DFT results

With PET-MAD-S 1.6 (machine-learned potential), we obtain for the (110) surface plane of B2 KF (t_film = 6.7 Å) a surface energy of 0.39 J/m². Calculations on the (100) surface plane of monoclinic Ir3Se2Te4 in C2/m, #12 (t_film = 9.7 Å) with SevenNet-l3i5 (machine-learned potential) yield a surface energy of 0.42 J/m². Calculations on the (100) surface plane of monoclinic Nb2Se in C2/m, #12 (t_film = 20.8 Å) with DFT (PBEsol) yield a surface energy of 1.08 J/m². With r2SCAN meta-GGA, we obtain for the (110) surface plane of cubic LaOH in F-43m, #216 (t_film = 11.9 Å) a surface energy of 0.81 J/m². Experiment gives Co (Fm-3m) a mean surface energy of 2.282 J/m² (high temperature, near melting point). With DFT (PBEsol), we obtain for the (111) surface plane of cubic Co in Fm-3m, #225 (t_film = 6.0 Å) a surface energy of 2.50 J/m². With MS-PBEl, we obtain for the (110) surface plane of tetragonal Ir2PtNiAl4 in P4mm, #99 (t_film = 10.4 Å) (remark: doubtful: it includes the strain energy of another functional's geometry) a surface energy of 1.91 J/m². With rMS-RPBEl, we obtain for the (10-10) surface of Ru4Pt in P63/mmc (9.4 Å film) (remark: doubtful: it includes the strain energy of another functional's geometry) a surface energy of 2.85 J/m². Calculations on the (010) surface plane of monoclinic Pd5Au2Zn2 in C2/m, #12 (t_film = 6.0 Å) with SG4 (remark: doubtful: it includes the strain energy of another functional's geometry) yield a surface energy of 1.68 J/m². With PBEsol+SOC, we obtain for the (110) surface of MnCu2In in Fm-3m (8.6 Å film) (remark: doubtful: it includes the strain energy of another functional's geometry) a surface energy of 1.35 J/m². With DFT (PBEsol), we obtain for the (001) surface plane of orthorhombic CaGaAl2 in Pnma, #62 (t_film = 5.6 Å) a surface energy of 0.96 J/m². Calculations on the (010) surface of Sr2ZnGa2 in C2/m (7.1 Å film) with DFT (PBEsol) yield a surface energy of 0.82 J/m². With EAM (force field), we obtain for the (101) surface plane of tetragonal MgZr2Au3 in P4/mmm, #123 (t_film = 11.9 Å) a surface energy of 1.10 J/m².